When tetragonal Na₂SrSiS₄(1 0 0) (I-42m) is calculated with DFT (r2SCAN), the surface energy is 0.4 J/m². When hexagonal SrGaAsO (P6₃mc) is calculated with hybrid DFT (HSE06), the calculated band gap is 2.1 eV. When tetragonal Eu₂Pd₃AuGa₄ (P-4m2) is calculated with DFT (r2SCAN), the shear modulus is 18.6 GPa and the Young's modulus is 52 GPa. We ran r2SCAN+rVV10 on tetragonal Ba₂Ca₂As₂O(0 0 1) (I4/mmm) and found that its surface energy is 0.4 J/m². When monoclinic NaH₅P₂O₆ (Cc) is calculated with hybrid DFT (HSE06), the calculated band gap is 8.1 eV. We ran r2SCAN+rVV10 on the (2 1 1) surface plane of cubic yttrium fluoride (YF₃) (Pm-3m) and found that its surface energy is 0.8 J/m². We ran DFT (r2SCAN) on hexagonal V₂SiC (P6₃/mmc) and found that its formation energy is -0.6 eV per atom. When marcasite-type osmium diphosphide(1 0 1) is calculated with DFT (r2SCAN), the surface energy is 1.8 J/m². We ran DFT (r2SCAN) on trigonal ZrCrAs₂ (P-3m1) and found that its largest atomic moment is 3.01 μB, its magnetisation is 0.00 T, its size of the spin polarisation at Fermi level is 0.00 % and its lead of parallel spins over the best other order is -18 meV per magnetic atom. We ran r2SCAN+rVV10 on orthorhombic silicon monoselenide (SiSe) (Pnma) and found that its formation energy is 0.0 eV per atom. When triclinic KC₃O₅N₄H (P-1) is calculated with DFT (r2SCAN), the bulk modulus is 18 GPa. When NaSi (C2/c) is calculated with r2SCAN+rVV10, the density is 1.83 g/cm³, the energy above competing phases is -62 meV/atom and the cohesive energy is 3.04 eV/atom. We ran DFT (r2SCAN) on rhombohedral Zn₄Se₃S (R3m) and found that its volume is 22 Å³ per atom. When the (1 0 -1) surface plane of monoclinic BGSe (BaGa₄Se₇) (Pc) is calculated with DFT (r2SCAN), the surface energy is 0.3 J/m². We ran DFT (r2SCAN) on cubic Cr₃Pt (Pm-3n) and found that its shear modulus is 94 GPa and its Young's modulus is 224 GPa. We ran DFT (r2SCAN) on the (01-18) surface of Co3Ni2 (R-3m) and found that its surface energy is 2.4 J/m². We ran r2SCAN+rVV10 on the (0001) surface of NaMn3Te6 (P-3m1) and found that its surface energy is 0.3 J/m². When LuNiC2 (Cm) (double counting: fixed, bands: r2scan, kelvin: 600) is calculated with r2SCAN+DMFT at 600 K with a fixed double counting, the magnetic ions' share of the states at the poorer edge of the gap by DMFT, taken as 0 if there is no gap or a wide band sets it is 0.00 %. When tetragonal Li₄Ti₉O₂₀ (I4₁/a) (double counting: following, bands: pbesol, kelvin: 600) is calculated with PBEsol+DMFT at 600 K with no U on the anions, the magnetic ions' share of the states at the poorer edge of the gap by DMFT, taken as 0 if there is no gap or a wide band sets it is 0.00 %. We ran DFT (r2SCAN) on stannite Cu2ZnGeS4 (I-42m) and found that its volume is 19 Å³ per atom. We ran diffusion Monte Carlo on cohesion (with LDA's fixed nodes, against r2SCAN) on protoenstatite (magnesium metasilicate) and found that its correction by diffusion Monte Carlo to the cohesive energy is 0.03 eV per atom. We ran DFT (r2SCAN) on the (001) surface of CaRuO4 (P-1) and found that its ionization potential is 5.9 eV. When monoclinic CaLaCrTiO₆ (Pc) is calculated with r2SCAN+U, the largest atomic moment is 2.37 μB, the magnetisation is 0.00 T and the lead of parallel spins over the best other order is -11 meV per magnetic atom. We ran DFT (r2SCAN) on orthorhombic Ag₄As₂O₅ (Pnna) and found that its formation energy is -0.7 eV per atom.